r²SCAN gives tetragonal AuCu5Li4As2Cl2 in I4/mmm, #139 an E_f of -0.8 eV atom⁻¹.
r²SCAN gives CmNi in Cmcm a calculated energy band gap of 0.0 eV.
r2SCAN+rVV10 predicts that orthorhombic Ru2TiO7 in C222_1, #20 has a calculated density of 5.77 g/cm^3, an energy above the convex hull of competing phases of 10 meV/atom and a cohesive energy per atom of 5.58 eV atom⁻¹.
r²SCAN gives the (116) surface of InGe2As in I-42d a surface energy per unit area of 0.6 J/m2.
r2SCAN+rVV10 predicts that orthorhombic NiV3Sb5 in Cmc2_1, #36 has a maximum atomic magnetic moment μ_max of 1.92 μ_B, a μ_0M_s of 0.00 T and an abs(P(E_F)) of 0.00 %.
r²SCAN gives Ag2PtHfO5 in P21/m an E_f of -1.4 eV atom⁻¹.
r2SCAN+rVV10 gives monoclinic Ir2TiO7 in P2_1/c, #14 a maximum atomic magnetic moment μ_max of 0.60 μ_B, a μ_0M_s of 0.00 T, an abs(P(E_F)) of 0.00 % and an energy of the lowest non-ferromagnetic order relative to the ferromagnetic state of -27 meV per magnetic atom.
r²SCAN predicts that SrCaHf2O6 in Pmn21 has an incompressibility of 167 GPa.
r²SCAN predicts that K4MnGa3O8(OH)4 in P1 has a modulus of rigidity of 12 GPa and an E of 33 GPa.
r2SCAN+rVV10 predicts that WSi2O7 in P4bm has an average volume per atom of 15 Å3/atom.
r2SCAN+U gives tetragonal Cu2BaO3 in P4_32_12, #96 a net spin moment of 0.0 μB/atom.
r²SCAN gives monoclinic Hf2PdO5 in P2_1/c, #14 a net spin moment of 0.0 μB/atom.
r2SCAN+U gives hexagonal cuprous ferrite an E_f of -1.3 eV atom⁻¹. Experiment gives CuFeO2 (R-3m) a formation enthalpy of -1.329 eV/atom (298 K).
r²SCAN gives orthorhombic Nb2InBaN5 in Cmcm, #63 an E_f of -0.8 eV atom⁻¹.
r²SCAN gives cubic MnTi3N in Pm-3m, #221 a net spin moment of 0.5 μB/atom.
an optimally tuned hybrid (PBE-based, with a spin-orbit correction) gives rhombohedral Hg3AgSi2OF13 in R3m, #160 a calculated energy difference ΔE_g between the smallest direct and fundamental band gaps using the optimally tuned (OT) hybrid of 0.05 eV.
r²SCAN predicts that a fluorite-type strontium bromide(111) slab has a surface energy per unit area of 0.2 J/m2.
r²SCAN predicts that monoclinic Sc3LaO6 in Pc, #7 has an E_f of -3.8 eV atom⁻¹.
r2SCAN+U predicts that tetragonal VNiF4 in I4/mmm, #139 has an E_f of -2.4 eV atom⁻¹.
HSE predicts that tetragonal MoAg2O5 in I4_1/a, #88 has an average altermagnetic splitting ⟨ΔE⟩ from HSE06 of 0.144 eV.
r²SCAN gives cubic Ni24Mn3Si5 in Pm-3m, #221 an average volume per atom of 11 Å3/atom.
r²SCAN gives tetragonal CoSrP in I4_1md, #109 an incompressibility of 65 GPa.
r2SCAN+rVV10 predicts that orthorhombic Sn2MgBaSe6 in P2_12_12_1, #19 has a calculated density of 5.17 g/cm^3, an energy above the convex hull of competing phases of 24 meV/atom and a cohesive energy per atom of 3.76 eV atom⁻¹.
r²SCAN predicts that the (311) surface of NaBaMnRuO6 in F-43m has a surface energy per unit area of 0.6 J/m2.